Simulation summary

ZnFe6Si [P2/m]; TPSS; total magnetic moment per atom 1.68 μB per atom
TaSiC2 [P3m1]; PBE; crystal density 7.813 g/cm^3; average nearest-neighbour interatomic distance 1.975 Å; unit-cell parameter a 3.227 Å; cell parameter along the c axis 16.48 Å; Ta-site bond length averaged over the 4 nearest neighbours 2.074 Å
Ga4Se3S [P3m1], -2.4% biaxial strain in the (0001) plane; PBE+D3(BJ); softest optical mode frequency at q = 0 (negative if unstable) 20.21 1/cm
Al2GaN3 [Cm]; PET-OMAD-S (machine-learned potential); mean atomic volume 10.8 A^3/atom
Ba4KSb3O [I4/mcm], +1% uniaxial strain along [001]; PBE; mean ε_trans -0.260 %
bcc tantalum, +1.5% biaxial strain in the (110) plane; r2SCAN; crystal density 16.38 g/cm^3; average nearest-neighbour interatomic distance 2.848 Å; distance from tantalum to the closest atom in its first coordination shell 2.848 Å; maximum distance from Ta to its first-shell neighbors 2.908 Å; strain perpendicular to the (110) plane -1.636 % [measured: unstrained Ta (Im-3m): density = 16.654 g/cm³ (given as specific gravity)]
YbSi [Cmcm], +1.6% uniaxial strain along [100], other dimensions held; r2SCAN (remark: without LO-TO splitting); ω_max(Γ) 389 1/cm
Y2CsCAs [P4mm]; PBE; mean atomic volume 35.2 A^3/atom